r2SCAN meta-GGA gives Nd7Ni5In6Ge3 in #174 (remark: 4f moments left out) a net magnetization of 0.00 μB/atom.

r2SCAN meta-GGA gives the (100) surface of Ca16FeSi7O32 in P1 a specific surface energy of 1.02 J m⁻².

r2SCAN meta-GGA gives TiVTc2(110) surface in #225 a work function φ of 4.55 eV.

r2SCAN+U predicts that BaFe2O(PO4)2 in #62 has a B_0 of 77 GPa.

r2SCAN+rVV10 gives alpha-PbO2-type magnesium hydride(010) surface a semilocal electron affinity χ = E_vac − E_C of 2.17 eV and a semilocal ionization energy of 6.42 eV.

r2SCAN meta-GGA gives SrCu4Sn2 in I4/mcm a B_0 of 84 GPa.

r2SCAN meta-GGA predicts that Zr2W3Si4(021) surface in #62 has a specific surface energy of 2.18 J m⁻².

r2SCAN+rVV10 predicts that Pb27CrSn8Te36 in #38 has a mean atomic volume of 33.5 Å^3/atom.